Calculated properties

When an S atom (bonded to 3 Mo at 2.38 to 2.40 Å; 2.2 Å from the defect's centre; 1.6 Å into the monolayer MoS2 from the interface) at an S vacancy with added 2 F (charge 0; 0.8 Å into the monolayer MoS2 from the interface) in a stack of single-layer MoS2 with an amorphous SiO2 overlayer is calculated with HSE06 on HSE06+D3(BJ) geometries (remark: one small model of the interface), the q_IAO(S) in the ground state is -0.13 e.

We ran rev-vdW-DF2 on atomic H adsorbed on Ru(10-15) precovered with 1.8 dmbd per nm² (1.69 nm² cell, dmbd: 2,3-dimethylbutadiene) and found that its net atoms-in-molecules (AIM) charge of the adsorbate is -0.29 e, its work function change upon adsorption, ΔΦ is 0.01 eV and its highest harmonic wavenumber of the adsorbate is 1130 cm⁻¹.

When an S atom (in a molecule with no bond to the surface; bonded to 2 C; accepting an H bond from O) of intact adsorbed Et2S on α-cristobalite SiO2(101) surface with 4.9 single silanol groups per nm² (coverage 0.61 per nm²) is calculated with HSE06 ΔSCF on r²SCAN+rVV10 geometries (remark: its lab check passed, but had no case like this), the S 2p3/2 binding energy (referenced to the vacuum level of the adsorbate-free surface, calibrated to one measured line) is 168.55 eV.

We ran r²SCAN ΔSCF on r²SCAN+rVV10 geometries on a surface Hf atom (bonded to 6 O, and to Cl of the adsorbate; 2.0 Å below the adsorbate-free surface's top heavy atom) beside intact adsorbed HfCl4 on hydroxylated monoclinic HfO2(-111), with 2.3 terminal OH, 2.3 bridging OH and 2.3 H2O per nm² (coverage 0.76 per nm²) (remark: its lab check passed, but had no case like this; a bond of the surface opens; less sure for a transition metal in a compound) and found that its Hf 4f7/2 chemical shift referenced to the substrate's own Hf 4f7/2 line is 0.35 eV, its Hf 4f7/2 BE shift from the substrate line (initial-state part only) is 0.29 eV and its screening component of the substrate-referenced hafnium 4f7/2 binding-energy shift is 0.06 eV.

When InAs (indium arsenide) [F-43m, #216] (in shear on (111) along [11-2], other stresses relaxed) is calculated with DFT-PBEsol (remark: the same calculation in r2SCAN missed its lab check), the τ_ideal (true shear stress, first peak) is 3.14 GPa.

We ran PBEsol on HSE06 geometries on a pair made of a substitutional gallium impurity at the hafnium site and an interstitial hydrogen atom in HfZrO4 (HZO) [Pc, #7] (polar orthorhombic phase, Hf and Zr in alternate (001) planes, charge +1, spin 1/2, about C1 symmetry, nucleus: Zr with 7 O at 2.04 to 2.28 Å, 2.14 Å from the atom with the most spin) (remark: a lower, rearranged state exists; the sign means little, as η is near 1) and found that its quadrupolar coupling constant of ⁹¹Zr is 14.0 MHz.

When the reaction O-H* + O-AlMeCl* → (O)2AlCl* + CH4 (later ligand exchange; following O-H* + AlMe2Cl → O-AlMeCl* + CH4; the grafted Al is bonded to one O and two OH of the surface) on amorphous Ta2O5 surface with an OH density of 4.7 nm⁻² (1.27 nm² cell) is calculated with r²SCAN+rVV10 (remark: this method missed its lab check on barriers; one patch of a glass that a learned potential made), the activation energy is 0.74 eV and the reverse activation energy from the adsorbed products is 1.19 eV.

When the gas-phase abstraction pathway from SiH(CH3)3 + NH2 to SiH(CH2)(CH3)2 + NH3 is calculated with r²SCAN-D4//ωB97X-D3(BJ) (remark: the same calculation in ωB97M-V missed its lab check on activation energies), the ΔH‡(298 K) relative to separated reactants on the doublet surface is 11.2 kJ/mol.

We ran r²SCAN+rVV10 with HSE06 band edges on a substitutional antimony impurity at the selenium site in ZnMgSe2 [P-4m2, #115] (an ordered alloy) (remark: such peaks were too low in GaN; this method missed its lab check on levels) and found that its peak photon energy emitted if hole capture by the -1 charge state is radiative is 1.19 eV.

When a short-circuited TiN(111)/Hf0.5Zr0.5O2(001)/TiN(111) capacitor with a polar Pca2_1 film and Ti-terminated electrodes (8 cation planes thick, ordered alloy, rock-salt TiN strained to fit the film, abrupt single-domain model, polarization counted from cubic fluorite, with Y in place of all the outermost cations and 1/2 O removed for each outermost cation at its top interface, polarized toward the top interface) is calculated with r²SCAN+rVV10 (remark: not checked against measurements), the P_⊥(mid-film)/P_⊥(bulk) is 91 %.

When gaseous GaCl2(OH) (name: dichloro(hydroxo)gallium) is calculated with binary-encounter-Bethe (BEB) theory on G0W0 levels//ωB97X-D3(BJ) (remark: not checked against measurements), the peak position of the electron-impact ionization cross section is 80 eV.

We ran PBEsol on HSE06 geometries on a pair made of a substitutional boron impurity at the silicon site and a substitutional fluorine impurity at the oxygen site in HfSiO4 (hafnium silicate) [I41/amd, #141] (charge +1, spin 1/2, about Cs symmetry, nucleus: O with 1 B at 1.43 Å and 2 Hf at 2.38 to 2.50 Å, with the most spin) and found that its isotropic ¹⁷O HFCC is -20.8 MHz, its anisotropic part b of the ¹⁷O hyperfine interaction (A∥ = a_iso + 2b) is -70.4 MHz, its C_Q(¹⁷O) is -4.23 MHz and its N↑ − N↓ in the atom's Voronoi cell is 0.467 electrons.

When an interstitial zinc atom in HfC (hafnium carbide) [Fm-3m, #225] is calculated with RPBE on r²SCAN geometries (remark: not checked against measurements), the E_sol(Zn) vs. bulk Zn is 6.39 eV.

When a Zn atom (bonded to 4 O; 3.33 Å from the defect) at an O vacancy (charge 0; the missing O was bonded to 1 Ga and 2 Zn; nearest metals Ga at 1.5 Å, Zn at 1.8 Å, Zn at 2.1 Å, Ga at 2.8 Å and Ga at 3.3 Å) in amorphous Ga-Zn oxide (Ga:Zn = 1:1) is calculated with DFT-r2SCAN (remark: not checked against measurements; a learned potential made the glass; with the core hole its sign may differ), the initial-state ΔBE(Zn 1s) vs. the Zn mean in the defect-free film is 0.33 eV and the defect-induced initial-state shift in the Zn 1s binding energy of the same atom is -0.08 eV.

We ran DFT-r2SCAN on rock salt AlN with Sr on 4.17% of the cation sites and Si on 4.17% of the cation sites (stress-free, one quasi-random Al44Sr2Si2N48 cell) (remark: the same calculation in r2SCAN+rVV10 missed its lab check) and found that its energy difference from the wurtzite phase, E − E_wurtzite is 463.3 meV per formula unit.

When an O atom (neighbours Zn at 2.03 Å (which has 4 O), Zn at 2.03 Å (4 O), In at 2.16 Å (6 O), In at 2.16 Å (5 O)) in amorphous In-Ga-Zn-O (In:Ga:Zn = 1:3:6) (defect-free, quenched sample 6, 1 eV broadening, energy scale calibrated to ZnO's measured peak) is calculated with r²SCAN with half a core hole (remark: not checked against measurements; a learned potential made the glass), the O K-edge XAS peak cross-section (1st of 3 peaks) is 1.16 Mb, the peak absorption cross section at the oxygen K edge (2nd peak out of 3) is 1.12 Mb and the oxygen K-edge X-ray absorption cross section at peak 3 of 3 is 0.35 Mb.

When a pair made of a substitutional oxygen impurity at the nitrogen site and a substitutional tin impurity at the gallium site in wurtzite gallium nitride (in its lowest form at each charge) is calculated with DD-r²SCAN (remark: the pair may not be bound; not checked against measurements), the (2+/0) charge transition level above the VBM is 2.72 eV, the pressure derivative of the (+2/0) level position above the valence-band maximum is 5 meV/GPa and the ∂(E_CBM − ε(+2/0))/∂P is 32 meV/GPa.

When an O vacancy near the interface of amorphous ZrO2 on amorphous SiO2 (1.2 Å into the amorphous ZrO2 from interface 1) is calculated with TASK (remark: one site in one model; shallow levels aren't counted; the defect moves or rebonds away from this site; a lower structure may be missing), the stable charge state at the VBM of amorphous ZrO2 is 2 e and the q(E_F = E_CBM), a-ZrO2 is 0.00 e.

When an O atom (bonded to 2 Si at 1.62 to 1.68 Å with an angle of 140°; 2.7 Å from the defect's centre; 0.3 Å into the Si from the interface) at a Si vacancy (charge -2; 2.9 Å into the Si from the interface) in a stack of SiO2 on Si(110) is calculated with DFT-HSE06 (remark: one small model of the interface), the q_IAO(O) in the ground state is -0.90 e.

When ring-opening reaction of cyclo[CH(O)CHCHCHCH]* to adsorbed CHCHCHCHCHO over Pt(111) is calculated with harmonic transition-state theory on rev-vdW-DF2 (remark: this method missed its lab check on barriers), the log10 k_fwd (s⁻¹) at 200 °C is 5.0, the log10 k_fwd (s⁻¹) at 300 °C is 6.6, the log10 k_fwd (s⁻¹) at 400 °C is 7.6 and the log10 k_r (s⁻¹) for the reverse reaction at 300 °C is 3.6.

We ran BEEF-vdW on rescaled rev-vdW-DF2 geometries on interstitial fluorine just below the Co/Si-terminated (100) surface of CoSi (1.3 F atoms/nm², most stable site 2.15 to 4.3 Å deep) (remark: the same calculation in rev-vdW-DF2 missed its lab check on pure metals; the clean slab may be magnetic) and found that its formation energy of absorbed fluorine from HF(g) with ½ H2(g) as byproduct (negative means exothermic) is 4.74 eV.

When the reaction CHC* → C2* + H* on Al/Cu-terminated θ-CuAl2(101) is calculated with harmonic transition-state theory on RPBE//rev-vdW-DF2 (remark: the surface itself rearranges), the log10 k_fwd (s⁻¹) at 200 °C is -1.8, the log10 k_fwd (s⁻¹) at 300 °C is 0.9, the log10 k_fwd (s⁻¹) at 400 °C is 2.7 and the log10 k_b (s⁻¹ per site, unit coverages) at 300 °C is 4.9.

We ran DFT-r2SCAN on an excess nitrogen atom in a-Al60Ti40 (in one cell, at the highest saddle of the easiest endless path, with nearby atoms Al 1.83, Ti 1.94, Ti 2.01, Ti 2.14, Ti 2.17 Å away) (remark: a learned potential made the glass) and found that its Bader charge Q_B of nitrogen is -1.99 e, its approximate partial volume of N is 8.1 Å³, its change in supercell magnetic moment upon N insertion is 0.20 Bohr magnetons and its largest displacement of any host atom (here Al) is 0.63 Å.

We ran PBEsol ΔSCF on r²SCAN+rVV10 geometries on a C atom (in C2H5; bonded to 2 H and C, and to Ti of the surface) of the adsorbed product of the step AlEt3 → AlEt2* + Et* on clean (100) surface of TiN (coverage 0.86 per nm²) (remark: its lab check passed, but had no case like this; the product may have lower forms) and found that its C 1s binding energy (referenced to the Fermi level, calibrated to one measured line) is 283.33 eV.